Calculated properties

Compound & Method & Remark & Result \\
\hline
AgLaOS(001)/MgCN$_{2}$(01$\bar{1}$2) & r²SCAN+rVV10 & - & work of separation 0.721 J/m²; shortest distance across 2.31 Å; interface dipole -0.342 eV \\
Pt(100)/Sm$_{2}$O$_{2}$S(01$\bar{1}$1) & r²SCAN+rVV10 & this method failed a lab check: work of separation & work of separation 1.79 J/m² \\
Ama2 Sr2GeSe4(100) on Pca21 ZrO2(110), fit 2 & r²SCAN+rVV10 & - & work of separation 0.959 J/m²; shortest distance across 2.40 Å; interface dipole -0.450 eV \\
Pm-3m BaSnO3(100) on Pm-3m CsAu(100), fit 2 & r²SCAN+rVV10 & - & work of separation 0.821 J/m²; shortest distance across 2.89 Å; interface dipole 3.65 eV \\
NdZn(110)/AuZn(110) & r²SCAN+rVV10 & - & work of separation 2.37 J/m²; shortest distance across 2.54 Å; contact potential -1.55 eV \\
Bi$_{2}$In$_{4}$S$_{9}$(001)/GaSb(110) & r²SCAN+rVV10 & - & work of separation 0.709 J/m²; shortest distance across 2.36 Å; interface dipole -0.352 eV \\
Fm-3m TiN(100) on P41212 Ti5Si4(001) & r²SCAN+rVV10 & - & work of separation 2.45 J/m²; shortest distance across 1.91 Å; contact potential -0.737 eV \\
Sr$_{3}$P$_{4}$(010)/GaP(110) & r²SCAN+rVV10 & - & work of separation 1.02 J/m²; shortest distance across 2.41 Å; interface dipole -1.39 eV \\